Computed values

Within PBEsol, Sc5BiSe4 (Immm) is found to have a volume of 20.9 Å³/atom.
Within r²SCAN, In3AlN2Sb2 (Pmm2) is found to have a volume of 22.0 Å³/atom.